DFT results

With r2SCAN meta-GGA, we obtain for the (100) surface of NiCoN (space group P4/mmm) a WF of 4.99 eV. Calculations on substitutional As on the Se site (As_Se) in Mg2TeSe (space group I-42d) with the study of a defect (r2SCAN, along one configuration coordinate) yield a width of the acceptor-related luminescence band at room temperature of 0.38 eV and a HR factor of the defect of 14.9. With r2SCAN meta-GGA, we obtain for interstitial H (H_i) in MgHf2TiN4 (space group P4/mmm) a binding energy of an extra hydrogen atom to the host lattice of -1.80 eV, an excess volume of the cell with one added H atom over the pristine cell of 4.5 Å³ and a H-induced change in net cell magnetic moment (one atom added) of 0.52 Bohr magnetons. With r2SCANh, we obtain for Mg6Nb5O17(PO4) (space group Pc) a formation energy from the elements of -2.92 eV/atom. Calculations on K6SeS2 (space group Immm) with r2SCAN meta-GGA yield a bulk modulus B of 19 GPa. With r2SCANh, we obtain for TiZn16Sn7Si8P32 (space group P-4) a calculated VBM–CBM gap of 1.66 eV. With r2SCAN meta-GGA, we obtain for ZrCoH3 (space group Cmcm) a calculated VBM–CBM gap of 0.00 eV. Calculations on NdAlO3 (space group Imma) with HSE06 hybrid DFT (remark: 4f levels left out) yield a calculated minimum vertical gap between the valence and conduction bands of 5.26 eV. With r2SCAN meta-GGA, we obtain for Sc2TeSe (space group R-3m) an average volume per atom of 22.9 Å³/atom. Calculations on SmTiO2N (space group Pmn21) with r2SCAN meta-GGA (remark: 4f moments left out) yield a net spin moment of 0.00 μB per atom. Calculations on the Ca9Bi2Te6 (130) surface (space group Cmc2_1) with r2SCAN+rVV10 yield an ionization potential (IP) of 3.91 eV. With r2SCAN meta-GGA, we obtain for the Cu2InGaO4 (11-20) surface (space group P-3m1) a specific surface energy of 0.86 J m-2. Calculations on chalcopyrite MgSiN2 with r2SCAN meta-GGA yield a mass density of 3.17 g/cm^3, a formation energy with respect to competing phases of 33 meV/atom and an E_coh of 5.32 eV/atom. When MgSiN2 (Pna21) is measured, the density is 3140 kg/m³ (ceramic, 300 K). With r2SCAN meta-GGA, we obtain for Pb2ZrO4 (space group P4_2/mbc) a net spin moment of 0.00 μB per atom. With r2SCAN meta-GGA, we obtain for the (001) surface of Li3Ga5N6 (space group Cm) (remark: may be polar) a specific surface energy of 0.92 J m-2. With r2SCAN+rVV10, we obtain for the kesterite Ag2ZnSnS4 (211) surface a specific surface energy of 0.64 J m-2.